Zr6NbMoC8 (C2/m), neutral point defect Va_C (site 2 of 4), 48-atom cell by HSE06 => DOS within ~0.4 eV of E_F 0.185 states/eV per atom
Sr2Rh4PdSb3 (P-4m2), neutral point defect Va_Sr, 30-atom cell by PBEsol => DOS within ~0.4 eV of E_F 0.694 states/eV per atom
Cu3Au-type NbIr3, point defect Cr_Ir, 1 in 24 by HSE06 => DOS within ~0.4 eV of E_F 0.252 states/eV per atom, near-E_F spin polarization -2.12 %, total spin magnetic moment of the cell 3.03 μB, largest on-site spin moment 3.180 μB
NiAgCu4Al2 (R3m), neutral Al-on-Ni antisite, 32-atom cell by r²SCAN => DOS within ~0.4 eV of E_F 0.295 states/eV per atom
Ti2FeCoSb2 (I-42d) by r²SCAN => DOS within ~0.4 eV of E_F 0.356 states/eV per atom, near-E_F spin polarization -72.89 %, largest on-site spin moment 1.839 μB
Ta5Co (P2/m) by r²SCAN => DOS within ~0.4 eV of E_F 0.732 states/eV per atom, near-E_F spin polarization -1.93 %, largest on-site spin moment 1.435 μB
SrRuIr2Ga4 (R-3m), point defect Co_Ru, 1 in 4 by PBEsol => DOS within ~0.4 eV of E_F 0.399 states/eV per atom
titanium trialuminide (TiAl3) (R-3m), neutral point defect Al_Ti, 36-atom cell by TM => DOS within ~0.4 eV of E_F 0.499 states/eV per atom
ScZrRuAg (P4mm), neutral point defect Va_Ru, 32-atom cell by PBEsol => DOS within ~0.4 eV of E_F 0.810 states/eV per atom
In5AlN5As (P1), point defect Ga_In (site 3 of 5), 1 in 10 by r²SCAN+D3(BJ) => DOS within ~0.4 eV of E_F 0.063 states/eV per atom
Ti6RuAlC4 (P-6m2), point defect Si_Al, 1 in 4 by MVS => DOS within ~0.4 eV of E_F 0.356 states/eV per atom
TaMo2N3 (P-31m), neutral point defect Va_N, 36-atom cell by r²SCAN (remark: doubtful: the average over energy may be far from the value at the Fermi level itself, and can even change the other way) => DOS within ~0.4 eV of E_F 0.394 states/eV per atom
strontium mononitride (SrN) (C2/m), point defect P_N (6-fold site), 1 in 16 by PBEsol => DOS within ~0.4 eV of E_F 0.491 states/eV per atom
Pd2Sn (P-62m) by r²SCAN+SOC => DOS within ~0.4 eV of E_F 0.278 states/eV per atom
ScPd5S (P4/mmm), neutral Sc interstitial, 28-atom cell by r²SCAN+rVV10+SOC => DOS within ~0.4 eV of E_F 0.358 states/eV per atom
ScAg8Zn4 (C2/m) by r²SCAN => DOS within ~0.4 eV of E_F 0.416 states/eV per atom
MgY3Ag4 (P4/mmm), neutral point defect Va_Ag, 32-atom cell by HSE12 => DOS within ~0.4 eV of E_F 0.561 states/eV per atom
Ba2IrCu (R3m), neutral Cu vacancy, 28-atom cell by HSE06 => DOS within ~0.4 eV of E_F 0.504 states/eV per atom
Mg3Y3PtSi2 (P31m), point defect As_Si, 1 in 12 by LDA => DOS within ~0.4 eV of E_F 0.394 states/eV per atom
Ta3W (P4/mmm) by HISS => DOS within ~0.4 eV of E_F 0.833 states/eV per atom
Cu2GeTe3 (Cc) by HSE06 => DOS within ~0.4 eV of E_F 0.042 states/eV per atom
Pd5Au6 (C2/m), point defect Cu_Pd (next to 6 Au and 6 Pd), 1 in 15 by PBEsol => DOS within ~0.4 eV of E_F 0.750 states/eV per atom
Ti5MoSe8 (Pm), middle pair by PBEsol => DOS within ~0.4 eV of E_F 0.549 states/eV per atom, pairwise interaction energy ΔE_int (positive = repulsive) -0.024 eV
HfZr6N7 (C2/m) by r²SCAN+D3(BJ) => DOS within ~0.4 eV of E_F 0.303 states/eV per atom